Calculated properties

RbCu2I3 in Cmcm
functional: r2SCAN+rVV10
bulk over shear modulus: 2.11
longitudinal sound speed: 2.41 km/s
transverse sound speed: 1.30 km/s
mean sound speed: 1.45 km/s
Debye temperature: 134 K
minimum lattice thermal conductivity: 0.27 W/(m K)

BiSnSe in P3m1
functional: r2SCAN+rVV10
volume: 30.1 Å³ per atom

Ca₃Au₂Zn₄ in C2/m
functional: r2SCAN meta-GGA
elastic constant (C44): 21.8 GPa
elastic constant (C55): 18.8 GPa
elastic constant (C66): 21.7 GPa
elastic constant (C15): -12.0 GPa
elastic constant (C25): -14.7 GPa
elastic constant (C35): -13.0 GPa

Fr2BaP2O6 in R-3m
functional: r2SCAN meta-GGA
nearest neighbours (P–O): 1.54 Å
nearest neighbours (Ba–O): 2.67 Å
nearest neighbours (Fr–O): 3.25 Å